compound & symmetry & system & method & remark & result \\
\hline
TaMoSSe3 & P3m1 & - & optB88-vdW & - & density of states within about 0.4 eV of the Fermi energy 0.359 states/eV per atom \\
Sn3Ge8Si3 & P1 & In_Si (next to 4 Ge), 1 in 6 & r²SCAN & - & density of states within about 0.4 eV of the Fermi energy 0.112 states/eV per atom \\
rock-salt InAs & - & Au_i⁰, 32-atom cell & r2SCAN+SOC & - & density of states within about 0.4 eV of the Fermi energy 0.437 states/eV per atom \\
W2Ru3Ir3 & Pm & neutral W vacancy (site 1 of 2), 32-atom cell & r²SCAN & - & density of states within about 0.4 eV of the Fermi energy 0.732 states/eV per atom \\
LaCr2Si2C & P4/mmm & - & AM05 & - & density of states within about 0.4 eV of the Fermi energy 0.765 states/eV per atom \\
Ca2AgGa3Ge4 & P-4m2 & Cu substituting for Ag, 16.7% Cu & PBEsol & doubtful: the cells may differ in a second way, such as a distortion that only some of them made, so their differences needn't come from the stated change & density of states within about 0.4 eV of the Fermi energy 0.278 states/eV per atom \\
TaW3Se5Te3 & P3m1 & Va_Se⁰ (site 2 of 5), 48-atom cell & rev-vdW-DF2 & doubtful: the cells may differ in a second way, such as a distortion that only some of them made, so their differences needn't come from the stated change & density of states within about 0.4 eV of the Fermi energy 0.309 states/eV per atom \\
Sr2MgCu3As4 & P-4m2 & Ge_As (site 2 of 3), 1 in 16 & HSE06 & - & density of states within about 0.4 eV of the Fermi energy 0.121 states/eV per atom \\
Mg4IrPdIn2 & P-6m2 & Va_Ir⁰, 32-atom cell & r²SCAN & - & density of states within about 0.4 eV of the Fermi energy 0.399 states/eV per atom \\
ScTiNi4Al2 & P4/mmm & W substituting for Ti, 1 in 4 & BEEF-vdW & - & density of states within about 0.4 eV of the Fermi energy 0.701 states/eV per atom \\
ScNi4As2 & P42/mnm & - & HSE06 & - & density of states within about 0.4 eV of the Fermi energy 0.485 states/eV per atom \\
MgNi5As2 & C2/m & - & HSE03 & - & density of states within about 0.4 eV of the Fermi energy 0.449 states/eV per atom \\
SrRuSn3 & I4mm & - & PBEsol & doubtful: a reported test of magnetic order or of stability may not show what is said of it & density of states within about 0.4 eV of the Fermi energy 0.629 states/eV per atom \\
Sc3HfSn2C2 & P3m1 & Va_C⁰ (next to 3 Hf and 3 Sc), 32-atom cell & HSE06 & - & density of states within about 0.4 eV of the Fermi energy 0.326 states/eV per atom \\
Sc3Fe4Ge2Si2 & Immm & - & SOGGA & not the ground state & density of states within about 0.4 eV of the Fermi energy 0.901 states/eV per atom; near-E_F spin polarization -36.67 %; highest spin magnetic moment among all atomic sites 1.555 μ_B \\
Sc3AsTe3 & P21/m & neutral Sc vacancy (next to 1 As and 5 Te), 28-atom cell & r²SCAN & - & density of states within about 0.4 eV of the Fermi energy 0.325 states/eV per atom \\
Mg2Rh5ZnB2 & P4/mbm & - & HISS & - & density of states within about 0.4 eV of the Fermi energy 0.242 states/eV per atom \\
ZrNi4Ag & F-43m & Va_Ag⁰, 24-atom cell & vdW-DF-C09 & - & density of states within about 0.4 eV of the Fermi energy 0.821 states/eV per atom \\
MnNi3Te4 & P-43m & - & PBEsol & not the ground state; doubtful: the run may have ended in a false, metastable or unconverged electronic or spin state & density of states within about 0.4 eV of the Fermi energy 0.849 states/eV per atom; near-E_F spin polarization 5.31 %; highest spin magnetic moment among all atomic sites 2.775 μ_B \\
β′-Mg9Si5 & - & Li_Si (site 2 of 3), 1 in 10 & HISS & - & density of states within about 0.4 eV of the Fermi energy 0.175 states/eV per atom \\
B2 FeSi & - & Re_Fe, 1 in 16 & HSE06 & - & density of states within about 0.4 eV of the Fermi energy 0.082 states/eV per atom \\
Ta2Nb4C3N3 & P-3m1 & - & PBEsol & - & density of states within about 0.4 eV of the Fermi energy 0.337 states/eV per atom \\
In2BiSe & Fddd & - & AM05 & - & density of states within about 0.4 eV of the Fermi energy 0.334 states/eV per atom \\
La10Ge3As3 & P-62m & Ga_Ge, 1 in 6 & rev-vdW-DF2 & - & density of states within about 0.4 eV of the Fermi energy 0.955 states/eV per atom \\